Within HSE06 ΔSCF on r²SCAN+rVV10 geometries, an N atom (in C12H33HfN4; bonded to H, 2 C and Hf; donating an H bond to O) of reacted Hf(NEtMe)4 (turned into C12H33HfN4 (with H from the slab, on O)) on amorphous SiO2 with 4.1 OH groups/nm² (coverage = 0.69/nm2) (remark: not checked against measurements; one small patch, and a learned potential made the glass; the surface is metastable, as it has a lower form; other products may be lower) is found to have a core-level N 1s binding-energy shift (relative to N bonded to 2 C and Hf in gaseous Hf(NEtMe)4) of 1.94 eV.